crystal & symmetry & system & method & formation energy [eV/atom] & measured \\
\hline
C1b MnAuSn & - & - & DFT (r2SCAN) & -0.26 & - \\
PtIn$_{6}$Ge$_{2}$O$_{9}$ & #225 & - & DFT (r2SCAN) & -1.62 & - \\
ScCrO$_{4}$ & #35 & - & r2SCAN+U & -2.57 & - \\
AlGeO$_{3}$ & #162 & - & HSEsol & -2.43 & - \\
calcium metaborate & #60 & treated as non-magnetic & hybrid DFT (HSE06) & -2.81 & CaB2O4 (Pbcn): formation enthalpy = -2031 kJ/mol (298 K) \\
stannite CuZn$_{2}$InS$_{4}$ & #121 & - & DFT (r2SCAN) & -0.81 & - \\
Mn2SiO4 & I-42d & - & DFT (r2SCAN) & -2.42 & Mn2SiO4 (Pnma): formation enthalpy = -1730.5 kJ/mol (298 K) \\
Ti$_{6}$CO$_{2}$ & #162 & - & DFT (r2SCAN) & -1.54 & - \\
TaFePd$_{6}$ & #123 & - & DFT (r2SCAN) & -0.35 & - \\
arsenic pentasulfide & #43 & - & r2SCAN+rVV10 & -0.06 & As2S5 (amorphous): formation enthalpy = -146 kJ/mol, or -0.216 eV/atom (298.15 K) \\
MgNiO$_{2}$ & #123 & - & r2SCAN+U & -2.16 & - \\
ordered LiTa$_{0.75}$Nb$_{0.25}$O$_{3}$ & #146 & - & r2SCANh & -2.92 & - \\
Zr$_{6}$ON$_{2}$ & #58 & - & DFT (r2SCAN) & -1.55 & - \\
ZnAlSbTe & R3m & - & HSEsol & -0.41 & - \\
Y$_{3}$InO$_{6}$ & #36 & - & DFT (r2SCAN) & -3.31 & - \\
Mo$_{6}$FeNi$_{3}$N$_{2}$ & #4 & - & DFT (r2SCAN) & -0.23 & - \\
Gd$_{3}$CuO$_{6}$ & #2 & - & DFT-PBEsol & -2.80 & - \\
Cd$_{2}$PbSiP$_{4}$ & #82 & - & DFT (r2SCAN) & -0.14 & - \\
NaSn$_{2}$As$_{2}$ & #166 & - & r2SCAN+rVV10 & -0.33 & - \\
Sc$_{4}$Ni$_{3}$Al$_{16}$ & #123 & - & DFT (r2SCAN) & -0.51 & - \\
Fe$_{4}$Al$_{3}$ & #139 & - & DFT (r2SCAN) & -0.20 & - \\
Dy$_{3}$Pd$_{2}$Ge$_{3}$ & #63 & - & DFT (r2SCAN) & -1.04 & - \\
Ge2SiS6 & C2/c & - & r2SCAN+rVV10 & -0.47 & - \\
In2Te5 & C2/c & - & HSE06+D3 & -0.26 & In2Te5 (phase not stated): formation enthalpy = -175.3 kJ/mol (298.15 K) \\